DFT results

compound; system; functional; remark; electromechanical coupling kt² [%]
wurtzite AlN alloyed with Mg and Hf at 16.7% and 16.7% of the cation sites, respectively; (0001) film at 0% biaxial strain, one quasi-random Al32Mg8Hf8N48 cell; LDA; the same calculation in r2SCAN+rVV10 missed its lab check; 21.7
wurtzite Al0.67Sc0.33N with Ga on 8.33% of the cation sites; (0001) film at +3% biaxial strain, one quasi-random Al28Sc16Ga4N48 cell; r2SCAN+rVV10; this method missed its lab check; 37.9
wurtzite GaN alloyed with Sr and Zr at 12.5% and 12.5% of the cation sites, respectively; stress-free, one quasi-random Ga36Sr6Zr6N48 cell; PBEsol; not checked against measurements; 3.1
wurtzite Al0.67Sc0.33N alloyed with Zn and Ti at 4.17% and 4.17% of the cation sites, respectively; stress-free, one quasi-random Al28Sc16Ti2Zn2N48 cell; r2SCAN; the same calculation in r2SCAN+rVV10 missed its lab check; 21.0
wurtzite Al0.67Sc0.33N containing 8.33 at.% indium relative to total cations; stress-free, one quasi-random Al28Sc16In4N48 cell; PBEsol; the same calculation in r2SCAN+rVV10 missed its lab check; 20.3
wurtzite GaN with Sb on 33.3% of the cation sites; stress-free, one quasi-random Ga32Sb16N48 cell; r2SCAN+rVV10; "not checked against measurements; functionals disagree widely"; 6.3
wurtzite Al0.75Sc0.25N alloyed with Zn and Si at 2.08% and 2.08% of the cation sites, respectively; stress-free, one quasi-random Al34Sc12SiZnN48 cell; r2SCAN+rVV10; this method missed its lab check; 14.5
wurtzite GaN containing 8.33 at.% yttrium relative to total cations; (0001) film at -2% biaxial strain, one quasi-random Ga44Y4N48 cell; r2SCAN+rVV10; not checked against measurements; 1.7
wurtzite Al0.67Sc0.33N with Ca on 8.33% of the cation sites and Si on 8.33% of the cation sites; stress-free, one quasi-random Al24Sc16Si4Ca4N48 cell; LDA; the same calculation in r2SCAN+rVV10 missed its lab check; 28.0
wurtzite Ga0.75Sc0.25N containing 4.17 at.% lanthanum relative to total cations; stress-free, one quasi-random Ga34Sc12La2N48 cell; PBEsol; not checked against measurements; 8.2
wurtzite AlN alloyed with Mg and Ti at 8.33% and 8.33% of the cation sites, respectively; (0001) film at -1% biaxial strain, one quasi-random Al40Mg4Ti4N48 cell; r2SCAN; the same calculation in r2SCAN+rVV10 missed its lab check; 6.9
wurtzite GaN with Be on 8.33% of the cation sites and O on 8.33% of the anion sites; stress-free, one quasi-random Ga44Be4N44O4 cell; LDA; not checked against measurements; 1.7